DFT results

MoV (Cmmm); r2SCAN-L; formation energy per atom -0.1 eV/atom
Pt9FeMn2 (P-3m1); hybrid DFT (HSE06); formation energy per atom -0.6 eV/atom
ScAl3C3 (P63/mmc); DFT (r2SCAN); formation energy per atom -0.6 eV/atom
YWN3 (P21/m); RPA@r2SCAN (remark: doubtful: it includes the strain energy of another functional's geometry); formation energy per atom -1.0 eV/atom